Calculated properties

- wurtzite GaN alloyed with Gd at 16.7% of the cation sites, zero stress, one Ga$_{40}$Gd$_8$N$_{48}$ special quasirandom structure (SQS): DFT-r2SCAN (remark: not checked against measurements) static k value perpendicular to the c-axis at fixed strain 10.92, c-axis static dielectric constant, strain-clamped 12.75
- wurtzite AlN with Ga on 8.33% of the cation sites, stress-free, one quasi-random Al44Ga4N48 cell: DFT-HSE06 static k value perpendicular to the c-axis at fixed strain 7.85, c-axis static dielectric constant, strain-clamped 9.21
- yttrium-doped wurtzite Zn$_{0.67}$Mg$_{0.33}$O (4.17% of the cation sites) with 2.08% compensating cation vacancies, zero stress, one Zn$_{29}$Mg$_{16}$Y$_2$O$_{48}$ special quasirandom structure (SQS): r2SCAN+rVV10 (remark: not checked against measurements) static k value perpendicular to the c-axis at fixed strain 7.35, c-axis static dielectric constant, strain-clamped 9.41
- wurtzite GaN with Mg on 12.5% of the cation sites and Ge on 12.5% of the cation sites, stress-free, one quasi-random Ga36Mg6Ge6N48 cell: DFT-HSE06 (remark: not checked against measurements) static k value perpendicular to the c-axis at fixed strain 9.38, c-axis static dielectric constant, strain-clamped 10.39
- wurtzite GaN with Mg on 4.17% of the cation sites and O on 4.17% of the anion sites, zero stress, one Ga$_{46}$Mg$_2$N$_{46}$O$_2$ special quasirandom structure (SQS): DFT (LDA) (remark: not checked against measurements) static k value perpendicular to the c-axis at fixed strain 9.66, c-axis static dielectric constant, strain-clamped 10.76
- wurtzite GaN with Sc on 25% of the cation sites, (0001) film at -2% biaxial strain, one quasi-random Ga36Sc12N48 cell: r2SCAN+rVV10 (remark: not checked against measurements) static k value perpendicular to the c-axis at fixed strain 10.03, c-axis static dielectric constant, strain-clamped 11.65
- AlN (wurtzite), Ga content 12.5% and Y content 12.5% of cation sites, zero stress, one Al$_{36}$Ga$_6$Y$_6$N$_{48}$ special quasirandom structure (SQS): DFT-PBEsol static k value perpendicular to the c-axis at fixed strain 9.62, c-axis static dielectric constant, strain-clamped 11.56
- wurtzite GaN alloyed with Er at 41.7% of the cation sites, zero stress, one Ga$_{28}$Er$_{20}$N$_{48}$ special quasirandom structure (SQS): r2SCAN+rVV10 (remark: not checked against measurements) static k value perpendicular to the c-axis at fixed strain 11.33, c-axis static dielectric constant, strain-clamped 14.05
- AlN (wurtzite), Ga content 8.33% and Gd content 8.33% of cation sites, zero stress, one Al$_{40}$Ga$_4$Gd$_4$N$_{48}$ special quasirandom structure (SQS): DFT-PBEsol static k value perpendicular to the c-axis at fixed strain 9.31, c-axis static dielectric constant, strain-clamped 10.92
- AlN (wurtzite), Ca content 12.5% and Si content 12.5% of cation sites, zero stress, one Al$_{36}$Ca$_6$Si$_6$N$_{48}$ special quasirandom structure (SQS): DFT-HSE06 static k value perpendicular to the c-axis at fixed strain 8.73, c-axis static dielectric constant, strain-clamped 9.82
- GaN (wurtzite), Ca content 8.33% and Ge content 8.33% of cation sites, zero stress, one Ga$_{40}$Ca$_4$Ge$_4$N$_{48}$ special quasirandom structure (SQS): DFT-r2SCAN (remark: not checked against measurements) static k value perpendicular to the c-axis at fixed strain 10.15, c-axis static dielectric constant, strain-clamped 11.18
- wurtzite Al0.67Sc0.33N with Y on 16.7% of the cation sites, (0001) film at -1% biaxial strain, one quasi-random Al24Sc16Y8N48 cell: DFT-PBEsol (remark: not checked against measurements) static k value perpendicular to the c-axis at fixed strain 11.12, c-axis static dielectric constant, strain-clamped 15.95
- hafnium-doped wurtzite Al$_{0.75}$Sc$_{0.25}$N (6.25% of the cation sites) with 2.08% compensating cation vacancies, (0001) film, +1% biaxial strain, one Al$_{32}$Sc$_{12}$Hf$_3$N$_{48}$ SQS: DFT (LDA) (remark: not checked against measurements) static k value perpendicular to the c-axis at fixed strain 9.96, c-axis static dielectric constant, strain-clamped 16.85
- wurtzite AlN alloyed with Gd at 16.7% of the cation sites, (0001) film, -1% biaxial strain, one Al$_{40}$Gd$_8$N$_{48}$ SQS: DFT (LDA) (remark: not checked against measurements) static k value perpendicular to the c-axis at fixed strain 9.68, c-axis static dielectric constant, strain-clamped 11.59
- lanthanum-doped wurtzite ZnO (8.33% of the cation sites) with 4.17% compensating cation vacancies, zero stress, one Zn$_{42}$La$_4$O$_{48}$ special quasirandom structure (SQS): DFT (LDA) (remark: not checked against measurements) static k value perpendicular to the c-axis at fixed strain 12.34, c-axis static dielectric constant, strain-clamped 11.31
- AlN (wurtzite), Mg content 8.33% and Si content 8.33% of cation sites, (0001) film, -1% biaxial strain, one Al$_{40}$Mg$_4$Si$_4$N$_{48}$ SQS: DFT-r2SCAN (remark: not checked against measurements) static k value perpendicular to the c-axis at fixed strain 7.79, c-axis static dielectric constant, strain-clamped 9.17
- wurtzite AlN with B on 16.7% of the cation sites, (0001) film at -3% biaxial strain, one quasi-random Al40B8N48 cell: DFT-r2SCAN (remark: not checked against measurements) static k value perpendicular to the c-axis at fixed strain 7.89, c-axis static dielectric constant, strain-clamped 11.01
- AlN (wurtzite), Mg content 8.33% and Zr content 8.33% of cation sites, (0001) film, -3% biaxial strain, one Al$_{40}$Mg$_4$Zr$_4$N$_{48}$ SQS: DFT (LDA) (remark: not checked against measurements) static k value perpendicular to the c-axis at fixed strain 8.71, c-axis static dielectric constant, strain-clamped 10.77
- wurtzite Al$_{0.67}$Sc$_{0.33}$N alloyed with In at 2.08% of the cation sites, zero stress, one Al$_{31}$Sc$_{16}$InN$_{48}$ special quasirandom structure (SQS): r2SCAN+rVV10 static k value perpendicular to the c-axis at fixed strain 9.49, c-axis static dielectric constant, strain-clamped 12.93
- GaN (wurtzite), Ca content 25% and Hf content 25% of cation sites, zero stress, one Ga$_{24}$Ca$_{12}$Hf$_{12}$N$_{48}$ special quasirandom structure (SQS): DFT-PBEsol (remark: not checked against measurements) static k value perpendicular to the c-axis at fixed strain 11.74, c-axis static dielectric constant, strain-clamped 14.46
- AlN (wurtzite), Ca content 8.33% and Hf content 8.33% of cation sites, (0001) film, -3% biaxial strain, one Al$_{40}$Ca$_4$Hf$_4$N$_{48}$ SQS: r2SCAN+rVV10 (remark: not checked against measurements) static k value perpendicular to the c-axis at fixed strain 8.44, c-axis static dielectric constant, strain-clamped 10.28
- wurtzite GaN alloyed with Yb at 25% of the cation sites, zero stress, one Ga$_{36}$Yb$_{12}$N$_{48}$ special quasirandom structure (SQS): DFT (LDA) (remark: not checked against measurements) static k value perpendicular to the c-axis at fixed strain 10.63, c-axis static dielectric constant, strain-clamped 12.85
- Al$_{0.75}$Sc$_{0.25}$N (wurtzite), Ca content 8.33% and Zr content 8.33% of cation sites, zero stress, one Al$_{28}$Sc$_{12}$Zr$_4$Ca$_4$N$_{48}$ special quasirandom structure (SQS): DFT-PBEsol static k value perpendicular to the c-axis at fixed strain 10.70, c-axis static dielectric constant, strain-clamped 15.92
- GaN (wurtzite), Mg content 4.17% and Zr content 4.17% of cation sites, zero stress, one Ga$_{44}$Mg$_2$Zr$_2$N$_{48}$ special quasirandom structure (SQS): DFT-r2SCAN (remark: not checked against measurements) static k value perpendicular to the c-axis at fixed strain 9.87, c-axis static dielectric constant, strain-clamped 11.21
- wurtzite ZnO alloyed with Be at 25% of the cation sites, (0001) film, +2% biaxial strain, one Zn$_{36}$Be$_{12}$O$_{48}$ SQS: DFT-PBEsol (remark: not checked against measurements) static k value perpendicular to the c-axis at fixed strain 9.95, c-axis static dielectric constant, strain-clamped 10.79
- wurtzite GaN with Be on 16.7% of the cation sites and Si on 16.7% of the cation sites, stress-free, one quasi-random Ga32Be8Si8N48 cell: DFT-HSE06 (remark: not checked against measurements) static k value perpendicular to the c-axis at fixed strain 9.82, c-axis static dielectric constant, strain-clamped 10.68
- wurtzite GaN alloyed with La at 33.3% of the cation sites, (0001) film, -2% biaxial strain, one Ga$_{32}$La$_{16}$N$_{48}$ SQS: DFT-r2SCAN (remark: not checked against measurements) static k value perpendicular to the c-axis at fixed strain 17.38, c-axis static dielectric constant, strain-clamped 19.33
- GaN (wurtzite), Mg content 25% and Sn content 25% of cation sites, zero stress, one Ga$_{24}$Mg$_{12}$Sn$_{12}$N$_{48}$ special quasirandom structure (SQS): DFT-PBEsol (remark: not checked against measurements; the gap is narrow, which makes responses unsure) static k value perpendicular to the c-axis at fixed strain 11.43, c-axis static dielectric constant, strain-clamped 12.96
- wurtzite Al0.67Sc0.33N with C on 4.17% of the anion sites and O on 4.17% of the anion sites, stress-free, one quasi-random Al32Sc16C2N44O2 cell: DFT-HSE06 static k value perpendicular to the c-axis at fixed strain 9.37, c-axis static dielectric constant, strain-clamped 13.94
- wurtzite AlN with Be on 25% of the cation sites and Ti on 25% of the cation sites, stress-free, one quasi-random Al24Be12Ti12N48 cell: DFT (LDA) (remark: functionals disagree widely) static k value perpendicular to the c-axis at fixed strain 11.72, c-axis static dielectric constant, strain-clamped 21.98
- wurtzite GaN with Ca on 16.7% of the cation sites and Ti on 16.7% of the cation sites, stress-free, one quasi-random Ga32Ca8Ti8N48 cell: DFT-HSE06 (remark: not checked against measurements) static k value perpendicular to the c-axis at fixed strain 11.29, c-axis static dielectric constant, strain-clamped 13.87
- wurtzite AlN with Be on 18.8% of the cation sites and compensating vacancies on 6.25% of the N sites, stress-free, one quasi-random Al39Be9N45 cell: DFT (LDA) static k value perpendicular to the c-axis at fixed strain 8.00, c-axis static dielectric constant, strain-clamped 9.49